We ran rev-vdW-DF2 on the band of the antisymmetric deformation of CH3 bonded to Si (6 modes per cell) at the reacting site after the step O-H* + SiMe3(OEt) → O-SiMe3* + EtOH on amorphous SiO2 with 4.1 OH per nm² (1.5 nm² cell) (remark: such values missed their lab check in r2SCAN+rVV10; one small patch, and a learned potential made the glass; the product may have lower forms) and found that its intensity-weighted band center in the harmonic approximation is 1409 cm^-1. We ran PBEsol on the band of the bend of SiH bonded to three Si (8 modes per cell) at the reacting site before the step Si-H* + SiCl4 → Si-SiCl3* + HCl on H-passivated Si(100)-2×1 surface made up of H–Si–Si–H dimers (1.2 nm² cell) and found that its intensity-weighted band center in the harmonic approximation is 581 cm^-1. When gaseous HfI2⁺ (doublet, cation of: hafnium diiodide) is calculated with ωB97X-D3(BJ), the ω_1 (harmonic, 3 modes in ascending order) is 51 cm^-1, the ω_2 (harmonic, 3 modes in ascending order) is 241 cm^-1 and the ω_3 (harmonic, 3 modes in ascending order) is 266 cm^-1. We ran r2SCAN+rVV10 on the band of the O-H stretch of OH bonded to three Zn (3 modes per cell) at the reacting site before the step O-H* + MoO2Cl2 → O-MoO2Cl* + HCl on hydroxylated wurtzite ZnO(0001), with 5.6 bridging OH per nm² (1.1 nm² cell) (remark: such values missed their lab check in r2SCAN+rVV10; the slab has an unscreened polarization field) and found that its intensity-weighted band center in the harmonic approximation is 3798 cm^-1, its band position with Morse anharmonic correction is 3607 cm^-1 and its harmonic wavenumber ν̃ of the deuterated analogue (D instead of H) is 2765 cm^-1. We ran rev-vdW-DF2 on the band of the symmetric N-H stretch of NH2 bonded to Si (2 modes per cell) at the reacting site after the step N-MoF5* + NH3 → N-MoF4(NH2)* + HF (earlier: MoF6 binds at N-H and loses F as HF; one surface proton had also moved) on β-Si$_{3}$N$_{4}$(0001) with surface densities of 6.0 nm⁻² for NH$_{2}$ and 6.0 nm⁻² for NH (1.5 nm² cell) (remark: such values missed their lab check in r2SCAN+rVV10; the product may have lower forms) and found that its intensity-weighted band center in the harmonic approximation is 3397 cm^-1. We ran PBEsol at r2SCAN's lattice on an Y–H defect pair (Y$_{\mathrm{Al}}$–H$_{\mathrm{i}}$) in alpha-alumina [#167] (charge -1, C3 symmetry, local vibrational mode: the 2nd highest of 2, a bend or wag of H across its bonds to Al and Y, 2-fold degenerate) and found that its wave number within the harmonic approximation is 1134 cm^-1. When a loss peak (mostly the O-H stretch of OH bonded to Ge) in the infrared difference spectrum (after less before, reacting groups only, field normal to the surface, 20 cm-1 line width) of the step O-H* + SiMe3(NMe2) → O-SiMe3* + HNMe2 on (2×1)-reconstructed Ge(100) surface with each dimer capped by one OH and one H and all OH on the same side of the row (1.3 nm² cell) is calculated with r2SCAN+rVV10 (remark: the product may have lower forms), the wave number (harmonic) is 3759 cm^-1. We ran ωB97X-D3(BJ) on gaseous P(SH) (name: (sulfanyl)phosphorus) (remark: a ground state's spin is unsure) and found that its ω_1 (harmonic, 3 modes in ascending order) is 546 cm^-1, its ω_2 (harmonic, 3 modes in ascending order) is 745 cm^-1 and its ω_3 (harmonic, 3 modes in ascending order) is 2717 cm^-1. When the band of the O-H stretch of weakly hydrogen-bonded OH bonded to Hf (the higher in wavenumber of 2 such; one mode per cell) at the reacting site after the step O-H* + HfI4 → O-HfI3* + HI on hydroxyl-terminated monoclinic HfO$_{2}$($\bar{1}$11) with 2.3 terminal and 2.3 bridged OH per nm² (1.3 nm² cell) is calculated with PBEsol (remark: such values missed their lab check in r2SCAN+rVV10; the product may have lower forms), the wave number (harmonic) is 3627 cm^-1. When a Si–O defect pair (Si$_{\mathrm{Zr}}$–O$_{\mathrm{i}}$) in m-zirconia (charge 0, at a 3-fold site of O, C1 symmetry, local vibrational mode: the highest of 2, mainly a stretch of O-O) is calculated with HSE06 at r2SCAN's lattice (remark: its lab check passed, but had no case like this; the structure may be metastable in r2SCAN), the wave number within the harmonic approximation is 1053 cm^-1. When the band of the bend of NH bonded to C and two Cu (the 2nd highest in wavenumber of 4 such; one mode per cell) at the reacting site after the step aniline → NHPh* + H* (aniline dissociates at a bond to H) on bare Cu(111) surface (0.9 nm² cell) is calculated with PBEsol (remark: such values missed their lab check in r2SCAN+rVV10; the product may have lower forms), the wave number (harmonic) is 564 cm^-1. We ran ωB97X-D3(BJ) on gaseous IrH3 (name: iridium trihydride) and found that its ω_1 (harmonic, 6 modes in ascending order) is 755 cm^-1, its ω_2 (harmonic, 6 modes in ascending order) is 756 cm^-1, its ω_3 (harmonic, 6 modes in ascending order) is 759 cm^-1, its ω_4 (harmonic, 6 modes in ascending order) is 2431 cm^-1, its ω_5 (harmonic, 6 modes in ascending order) is 2431 cm^-1 and its ω_6 (harmonic, 6 modes in ascending order) is 2483 cm^-1.